Simulation summary

According to Boltzmann equation in r2SCAN, with Sr's mass set to 137.3, AsBO3Sr3 [P63/mmc] (temperature: 300, mass of: Sr, mass: 137.3) has an off-diagonal share of the phonon thermal conductivity at room temperature from r2SCAN Boltzmann transport with one atomic species assigned a different mass of 4.93 %, a four-phonon scattering fraction for heat-carrying modes at room temperature from the Boltzmann transport equation with r2SCAN and an altered atomic mass for one element of 7.5 %, a Λ_50 at room temperature (phonon BTE, r2SCAN, mass of one element changed) of 29.8 nm, an a-axis lattice thermal conductivity κ_lat at room temperature with mass substitution on one element (r2SCAN, phonon BTE) of 2.75 W m-1 K-1, a κ_L along b at room temperature (r2SCAN, phonon BTE, modified mass for one element) of 2.75 W m-1 K-1 and a lattice thermal conductivity along the c axis at room temperature (BTE, r2SCAN, one element's mass modified) of 2.37 W m-1 K-1.

At the Boltzmann equation in r2SCAN+rVV10, with Ba's mass set to 300 level, BaMg5As4 [P-3m1] (temperature: 300, mass of: Ba, mass: 300.0) shows an off-diagonal share of the phonon thermal conductivity at room temperature from r2SCAN Boltzmann transport with one atomic species assigned a different mass of 10.70 %, a four-phonon scattering fraction for heat-carrying modes at room temperature from the Boltzmann transport equation with r2SCAN and an altered atomic mass for one element of 11.3 %, a Λ_50 at room temperature (phonon BTE, r2SCAN, mass of one element changed) of 7.3 nm, an a-axis lattice thermal conductivity κ_lat at room temperature with mass substitution on one element (r2SCAN, phonon BTE) of 1.63 W m-1 K-1, a κ_L along b at room temperature (r2SCAN, phonon BTE, modified mass for one element) of 1.63 W m-1 K-1 and a lattice thermal conductivity along the c axis at room temperature (BTE, r2SCAN, one element's mass modified) of 0.93 W m-1 K-1.